First-principles data

Calculations on the reaction Ir(hfac)(CO)2* → Ir(CO)2* + hfac* on Ir(111) precovered with 5.6 NH per nm² (1.61 nm² cell, hfac: hexafluoroacetylacetonate) with r2SCAN+rVV10//rev-vdW-DF2 (remark: the same calculation in rev-vdW-DF2 missed its lab check on clean surfaces' barriers; the layer rearranges into a lower form than its reference; the layer has a lower arrangement that the search missed; the barrier may be too high, as the path starts above the reactants' lowest state; counts from the reactant's rearranged layer; the top may be too high, as its layer is in a higher form than the reactant's; the search may have missed a lower arrangement of the layer) yield an Ea from the adsorbed reactant of 1.44 eV. Calculations on the reaction Mo(acac)3* → Mo(CH3C(O)CC(CH3)O)(acac)2* + H* on Mo(110) precovered with 11.4 Si per nm² (1.75 nm² cell, acac: acetylacetonate) with RPBE//rev-vdW-DF2 (remark: the reactant is unbound in this method, so this means little) yield an Ea from the adsorbed reactant of 0.75 eV. With rev-vdW-DF2, we obtain for CHOH(ads) → CH(ads) + OH(ads) on Al/Cu-terminated θ CuAl2(101) (remark: this method missed its lab check) an Ea from the adsorbed reactant of 0.37 eV. With r2SCAN+rVV10//rev-vdW-DF2, we obtain for the surface reaction SiH4(ad) → SiH3(ad) + H(ad) on the Si termination of tetragonal WSi2(112) in the presence of preadsorbed Si (7.2 atoms per nm²) (1.24 nm² cell) (remark: the same calculation in rev-vdW-DF2 missed its lab check on clean surfaces' barriers) an Ea from the adsorbed reactant of 0.67 eV, an apparent activation energy relative to the gas-phase reactant of 0.39 eV and a transition-state energy relative to that on the clean surface, both referenced to the gas phase of 0.25 eV. With r2SCAN+rVV10//rev-vdW-DF2, we obtain for *CH2CH2NCH2 → *CH2CHNCH2 + *H on Ni2Al3(10-11) (Al-terminated) (remark: the same calculation in rev-vdW-DF2 missed its lab check) an Ea from the adsorbed reactant of 0.41 eV. Calculations on the reaction Ti(CH3CH(CH3)O)4* → Ti(CH3CH(CH2)O)(CH3CH(CH3)O)3* + H* on Si/Ti-terminated Ti5Si3(0001) with rev-vdW-DF2 (remark: this method missed its lab check; the program warned about an electronic state) yield an Ea from the adsorbed reactant of 0.82 eV and an apparent activation energy relative to the gas-phase reactant of -2.92 eV. Calculations on the reaction Ni(acac)2* → Ni(acac)* + acac* on Ni/Si-terminated NiSi(111) precovered with 3.9 CH3 per nm² (1.54 nm² cell, acac: acetylacetonate) with optB88-vdW//rev-vdW-DF2 (remark: the same calculation in rev-vdW-DF2 missed its lab check on clean surfaces' barriers; the path may rise further; a lower path may have been missed; only an estimate, as no saddle converged; DFT didn't follow the whole path) yield an Ea from the adsorbed reactant of 0.32 eV. With r2SCAN+rVV10//rev-vdW-DF2, we obtain for the reaction Ru(EtCp)(dmpd)* → Ru(EtCp)* + dmpd* on Ru(10-15) precovered with 1.2 (EtCp) per nm² (1.69 nm² cell, dmpd: 2,4-dimethylpentadienyl) (remark: the same calculation in rev-vdW-DF2 missed its lab check on clean surfaces' barriers) an Ea from the adsorbed reactant of 0.10 eV and an apparent activation energy relative to the gas-phase reactant of -4.16 eV.